## ScIn2AlN4 (space group Cmmm), neutral N vacancy (next to 1 Al, 4 In and 1 Sc), 32-atom cell
PBEsol results
average outward displacement of the defect's nearest neighbors: -0.007 angstrom
maximum host-atom displacement: 0.211 angstrom

## titanium molybdenum carbide TiMoC (space group P3m1), neutral missing Mo atom (v_Mo), 27-atom cell
PBE results
average outward displacement of the defect's nearest neighbors: 0.034 angstrom
maximum host-atom displacement: 0.057 angstrom

## caesium tetrachloropalladate(II) (space group P4/mmm), neutral missing Cl atom (v_Cl), 28-atom cell
PBEsol results
average outward displacement of the defect's nearest neighbors: 0.192 angstrom
maximum host-atom displacement: 0.302 angstrom

## lanthanum aluminum germanide LaAl2Ge2 (space group P-3m1), neutral missing La atom (v_La), under -1.5% of biaxial strain in the (0001) plane, 45-atom cell
PBEsol results
average outward displacement of the defect's nearest neighbors: -0.093 angstrom
maximum host-atom displacement: 0.101 angstrom

## cadmium mercury zinc telluride Cd2Hg3ZnTe6 (space group P3m1), neutral Cd-on-Hg antisite (Cd_Hg) (site 2 of 3), 36-atom cell
r2SCAN results
average outward displacement of the defect's nearest neighbors: -0.005 angstrom
maximum host-atom displacement: 0.009 angstrom

## indium gallium aluminum oxide InGa2AlO6 (space group R3), neutral Ga-on-Al antisite (Ga_Al), 40-atom cell
PBE results
average outward displacement of the defect's nearest neighbors: 0.061 angstrom
maximum host-atom displacement: 0.073 angstrom

## AsLi6O8Sb (space group P2), neutral missing Li atom (v_Li) (site 4 of 6), 32-atom cell
PBEsol results
average outward displacement of the defect's nearest neighbors: 0.065 angstrom
maximum host-atom displacement: 0.102 angstrom

## CHf2N2Zr (space group Imm2), neutral missing C atom (v_C), 30-atom cell
r2SCAN results
average outward displacement of the defect's nearest neighbors: 0.077 angstrom
maximum host-atom displacement: 0.095 angstrom

## ordered Mg2Si0.5Ge0.5 (space group R-3m), neutral Ge-on-Mg antisite (Ge_Mg) (next to 3 Ge and 1 Si), under +1.6% of biaxial strain in the (0001) plane ({111} on the underlying cubic axes), 24-atom cell
PBE results
average outward displacement of the defect's nearest neighbors: 0.005 angstrom
maximum host-atom displacement: 0.038 angstrom

## CdHgSSe (space group R3m), neutral S-on-Se antisite (S_Se), 28-atom cell
r2SCAN results
average outward displacement of the defect's nearest neighbors: -0.086 angstrom
maximum host-atom displacement: 0.088 angstrom

## CGeSi14 (space group P3m1), neutral missing Si atom (v_Si) (site 3 of 14), 48-atom cell
PBEsol results
average outward displacement of the defect's nearest neighbors: -0.408 angstrom
maximum host-atom displacement: 0.652 angstrom

## CN4Nb3Zr2 (space group Cm), neutral missing N atom (v_N) (site 3 of 4), 30-atom cell
PBEsol results
average outward displacement of the defect's nearest neighbors: 0.050 angstrom
maximum host-atom displacement: 0.112 angstrom

## HfO8Si2Zr (space group I-4m2), neutral missing Si atom (v_Si) (site 2 of 2), 36-atom cell
PBEsol results
average outward displacement of the defect's nearest neighbors: 0.050 angstrom
maximum host-atom displacement: 0.081 angstrom

## Ga3InS2Se2 (space group P3m1), neutral missing In atom (v_In), 32-atom cell
PBE+D3(BJ) results
average outward displacement of the defect's nearest neighbors: -0.377 angstrom
maximum host-atom displacement: 1.640 angstrom

## Ga2AlPAs2 (space group P3m1), neutral As-on-Ga antisite (next to 4 As), 24-atom cell
PBEsol results
average outward displacement of the defect's nearest neighbors: 0.130 angstrom
maximum host-atom displacement: 0.195 angstrom

## zinc monoxide (space group Immm), neutral missing Zn atom (v_Zn), under -1% of biaxial strain in the (110) plane, 32-atom cell
PBE results
average outward displacement of the defect's nearest neighbors: 0.153 angstrom
maximum host-atom displacement: 0.156 angstrom